| crystal | case | theory | remark | result |
|---|---|---|---|---|
| solid Al2(C8H20N3)H5 (C8H20N3 has SMILES CN(C)CC[N-]CCN(C)C) | molecular solid, space group P212121, 4 formula units in the primitive cell | r²SCAN-D4//rev-vdW-DF2 | the same calculation in rev-vdW-DF2 missed its lab check on differences between like compounds | ΔE_sub (static, no vibrations) 105.5 kJ mol⁻¹; approximate solid-to-gas enthalpy change at 298 K (static energy change − 2RT) 100.6 kJ mol⁻¹; D4 dispersion correction to the static sublimation energy 54.5 kJ mol⁻¹ |
| solid C12H28GeO4 (SMILES CC(C)[O][Ge]([O]C(C)C)([O]C(C)C)[O]C(C)C) | molecular crystal, space group I41/a, 2 formula units per primitive cell | r²SCAN+rVV10//rev-vdW-DF2 | the same calculation in rev-vdW-DF2 missed its lab check on differences between like compounds | ΔE_sub (static, no vibrations) 107.8 kJ mol⁻¹; enthalpy of sublimation at 298 K 103.6 kJ mol⁻¹ |
| solid Hf(C8H13O3)4 (C8H13O3 has SMILES CC([O-])=CC(=O)OC(C)(C)C) | molecular crystal, space group I41/a, 2 formula units per primitive cell, hypothetical packing copied from the Zr analogue | rev-vdW-DF2 | this method missed its lab check on differences between like compounds; this functional's sublimation energies depend on the pseudopotentials | ΔE_sub (static, no vibrations) 197.8 kJ mol⁻¹; enthalpy of sublimation at 298 K 193.6 kJ mol⁻¹; rigid-molecule static sublimation energy (in-crystal molecular geometry) 202.7 kJ mol⁻¹; molecular relaxation energy (gas-phase minimum minus isolated molecule at its crystal geometry) -4.9 kJ mol⁻¹ |
| solid Pr(C5HMe4)3 (C5HMe4 has SMILES Cc1c(C)c(C)[cH-]c1C) | molecular crystal, space group R3̄, Z = 2 in the primitive cell | rev-vdW-DF2 | this method missed its lab check on differences between like compounds; this functional's sublimation energies depend on the pseudopotentials | ΔE_sub (static, no vibrations) 154.0 kJ mol⁻¹; enthalpy of sublimation at 298 K 149.8 kJ mol⁻¹; rigid-molecule static sublimation energy (in-crystal molecular geometry) 157.9 kJ mol⁻¹; molecular relaxation energy (gas-phase minimum minus isolated molecule at its crystal geometry) -3.9 kJ mol⁻¹ |
| the sublimation 1/2 Al2(C4H7O3)2(Me)4(s) → AlC6H13O3(g) (C4H7O3 has SMILES COC(=O)C(C)[O-]) | molecular crystal, space group P21/c, 2 formula units per primitive cell, hypothetical packing copied from the Ga analogue | PBE0-D4//rev-vdW-DF2 | the same calculation in rev-vdW-DF2 missed its lab check on differences between like compounds | ΔE_sub (static, no vibrations) 135.1 kJ mol⁻¹; enthalpy of sublimation at 298 K 128.0 kJ mol⁻¹ |
| solid B3N3H6 (SMILES B1NBNBN1) | molecular crystal, space group P43212, 4 formula units per primitive cell | rev-vdW-DF2 | this method missed its lab check on differences between like compounds; this functional's sublimation energies depend on the pseudopotentials | ΔE_sub (static, no vibrations) 54.3 kJ mol⁻¹; enthalpy of sublimation at 298 K 49.7 kJ mol⁻¹; rigid-molecule static sublimation energy (in-crystal molecular geometry) 54.7 kJ mol⁻¹; molecular relaxation energy (gas-phase minimum minus isolated molecule at its crystal geometry) -0.4 kJ mol⁻¹ |
| solid Rh(hfac)3 | hypothetical molecular crystal isostructural with its chromium counterpart, space group P21/c, 4 formula units per primitive cell | PBE0-D4//rev-vdW-DF2 | the same calculation in rev-vdW-DF2 missed its lab check on differences between like compounds | ΔE_sub (static, no vibrations) 106.3 kJ mol⁻¹; approximate solid-to-gas enthalpy change at 298 K (static energy change − 2RT) 101.4 kJ mol⁻¹; D4 dispersion correction to the static sublimation energy 128.7 kJ mol⁻¹ |
| solid W(C7H7O2)(allyl)(CO)2 (C7H7O2 has SMILES COC([O-])=C1C=CC=C1) | hypothetical molecular crystal isostructural with its molybdenum counterpart, space group C2/c, 4 formula units per primitive cell | rev-vdW-DF2 | this method missed its lab check on differences between like compounds; this functional's sublimation energies depend on the pseudopotentials | ΔE_sub (static, no vibrations) 124.2 kJ mol⁻¹; approximate solid-to-gas enthalpy change at 298 K (static energy change − 2RT) 119.2 kJ mol⁻¹; rigid-molecule static sublimation energy (in-crystal molecular geometry) 135.1 kJ mol⁻¹; molecular relaxation energy (gas-phase minimum minus isolated molecule at its crystal geometry) -10.9 kJ mol⁻¹ |
| Ga(C₆H₁₅N)Br₃ in the solid state (where C₆H₁₅N has the SMILES string CCN(CC)CC) | molecular crystal, space group Pna21, 4 formula units per primitive cell, hypothetical packing copied from the Al analogue, an ordered model of a disordered crystal | r²SCAN-D4//rev-vdW-DF2 | the same calculation in rev-vdW-DF2 missed its lab check on differences between like compounds | ΔE_sub (static, no vibrations) 104.8 kJ mol⁻¹; approximate solid-to-gas enthalpy change at 298 K (static energy change − 2RT) 99.8 kJ mol⁻¹; D4 dispersion correction to the static sublimation energy 53.5 kJ mol⁻¹ |
| solid Al(C9H19N2)2Cl (C9H19N2 has SMILES CCC(=NC(C)C)[N-]C(C)C) | molecular crystal, space group C2/c, Z = 2 in the primitive cell | PBE0-D4//rev-vdW-DF2 | the same calculation in rev-vdW-DF2 missed its lab check on differences between like compounds | ΔE_sub (static, no vibrations) 111.7 kJ mol⁻¹; approximate solid-to-gas enthalpy change at 298 K (static energy change − 2RT) 106.8 kJ mol⁻¹; D4 dispersion correction to the static sublimation energy 126.8 kJ mol⁻¹ |
| process 2 BiI₃(cr) → Bi₂I₆(g) | layered crystal, R3̄, 2 formula units in the primitive cell | r²SCAN+rVV10//rev-vdW-DF2 | the same calculation in rev-vdW-DF2 missed its lab check on differences between like compounds | ΔE_sub (static, no vibrations) 240.9 kJ mol⁻¹; enthalpy of sublimation at 298 K 236.1 kJ mol⁻¹ |
| solid In(C14H26N3)(Me)2 (C14H26N3 has SMILES CC(C)(C)NCc1ccc(CNC(C)(C)C)[n-]1) | hypothetical molecular crystal isostructural with its aluminum counterpart, space group P1̄, 2 formula units per primitive cell | r²SCAN+rVV10//rev-vdW-DF2 | the same calculation in rev-vdW-DF2 missed its lab check on differences between like compounds; the real compound may be bridged, and far less volatile | ΔE_sub (static, no vibrations) 149.4 kJ mol⁻¹; approximate solid-to-gas enthalpy change at 298 K (static energy change − 2RT) 144.5 kJ mol⁻¹ |